DFT results

Task: estimate the r2SCAN+rVV10 result for Rb4FeSe4 (space group No. 137).
Answer: Vzz(Se) 19.0 ×10²¹ V/m² and η of the EFG at Se 0.44

Q: What does r2SCAN+rVV10 give for Sr2SnGeSe5 (space group No. 36)?
A: The Vzz(Sn) is -7.71 ×10²¹ V/m², the η of the EFG at Sn is 0.03, the Vzz(Ge) is 4.67 ×10²¹ V/m², the η of the EFG at Ge is 0.84, the Ge quadrupolar coupling constant CQ (absolute value) is 22.2 MHz and the highest ν_NQR(Ge) is 3.47 MHz.

Task: estimate the DFT (r2SCAN) result for ordered Mn5Ge1.5Si1.5 (space group No. 189).
Answer: Vzz(Ge) 8.73 ×10²¹ V/m², η of the EFG at Ge 0.76, Ge quadrupolar coupling constant CQ (absolute value) 41.4 MHz, highest ν_NQR(Ge) 6.56 MHz, Vzz(Si) 3.34 ×10²¹ V/m² and η of the EFG at Si 0.82

Task: estimate the r2SCAN+U result for LiAc2WO6 (space group No. 14).
Answer: Vzz(Li) 0.09 ×10²¹ V/m², η of the EFG at Li 0.41, Li quadrupolar coupling constant CQ (absolute value) 0.087 MHz, highest ν_NQR(Li) 0.045 MHz, Vzz(Ac) -20.2 ×10²¹ V/m² and η of the EFG at Ac 0.55

Task: estimate the DFT (r2SCAN) result for K2Ga4O7 (space group P-31m).
Answer: Vzz(K) -3.87 ×10²¹ V/m², η of the EFG at K 0.00, K quadrupolar coupling constant CQ (absolute value) 5.65 MHz and highest ν_NQR(K) 2.82 MHz

Q: What does r2SCAN+rVV10 give for RbAgZrBr6 (space group No. 163)?
A: The Vzz(Zr) is -1.01 ×10²¹ V/m², the η of the EFG at Zr is 0.00, the Zr quadrupolar coupling constant CQ (absolute value) is 4.31 MHz, the highest ν_NQR(Zr) is 1.29 MHz, the Vzz(Br) is 12.6 ×10²¹ V/m² and the η of the EFG at Br is 0.49.

Q: What does r2SCAN+rVV10 give for Ag(C4H4N2)(NO2) (space group No. 15)?
A: The Vzz(Ag) is 20.2 ×10²¹ V/m², the η of the EFG at Ag is 0.39, the Vzz(O) is -17.9 ×10²¹ V/m², the η of the EFG at O is 0.64, the O quadrupolar coupling constant CQ (absolute value) is 11.1 MHz and the highest ν_NQR(O) is 3.12 MHz.

Task: estimate the r2SCAN+U result for K3Sr2UO6 (space group No. 12).
Answer: Vzz(Sr) 8.24 ×10²¹ V/m², η of the EFG at Sr 0.03, Sr quadrupolar coupling constant CQ (absolute value) 60.8 MHz and highest ν_NQR(Sr) 10.1 MHz

Q: What does DFT (r2SCAN) give for ordered Ca2In0.5Ga0.5 (space group No. 15)?
A: The Vzz(In) is -8.08 ×10²¹ V/m², the η of the EFG at In is 0.88, the In quadrupolar coupling constant CQ (absolute value) is 151 MHz, the highest ν_NQR(In) is 23.5 MHz, the Vzz(Ga) is 9.32 ×10²¹ V/m² and the η of the EFG at Ga is 0.02.

Task: estimate the DFT (r2SCAN) result for CrCo3As4 (space group No. 6).
Answer: Vzz(Cr) -2.18 ×10²¹ V/m², η of the EFG at Cr 0.86, Cr quadrupolar coupling constant CQ (absolute value) 7.92 MHz and highest ν_NQR(Cr) 4.42 MHz

Task: estimate the r2SCAN+rVV10 result for ZrWMoO8 (space group No. 156).
Answer: Vzz(Zr) 2.69 ×10²¹ V/m², η of the EFG at Zr 0.00, Zr quadrupolar coupling constant CQ (absolute value) 11.4 MHz, highest ν_NQR(Zr) 3.43 MHz, Vzz(W) 6.38 ×10²¹ V/m² and η of the EFG at W 0.00

Task: estimate the r2SCAN+rVV10 result for frolovite (Ca[B(OH)4]2).
Answer: Vzz(Ca) 0.47 ×10²¹ V/m², η of the EFG at Ca 0.79, Ca quadrupolar coupling constant CQ (absolute value) 0.466 MHz and highest ν_NQR(Ca) 0.093 MHz